Simulation summary

Task: estimate the r2SCAN result for a silver substitutional on germanium (Ag_Ge) (site 2 of 2) in HfGe₃O₈ [P2/m, monoclinic] (1 of 12 replaced).
Answer: substitutional energy 6.81 eV